Calculated properties

We ran PBEsol+DMFT at 600 K with a fixed double counting, paramagnetic on Ni₃CdN (No. 221) and found that its energy gap from paramagnetic DMFT is 0.0 eV, its DMFT mass enhancement is 1.47, its DMFT-calculated electronic heat capacity coefficient per f.u. is 10.1 mJ/(mol K²), its highest DMFT-calculated instantaneous local moment along the quantization axis is 1.01 μ_B and its max. long-lived local moment mz (DMFT, PM phase) is 0.10 μ_B. We ran r²SCAN+DMFT at 600 K with a fixed double counting, paramagnetic on Fe₂Pt₃ (No. 43) and found that its energy gap from paramagnetic DMFT is 0.0 eV, its highest DMFT-calculated instantaneous local moment along the quantization axis is 2.91 μ_B and its max. long-lived local moment mz (DMFT, PM phase) is 2.72 μ_B.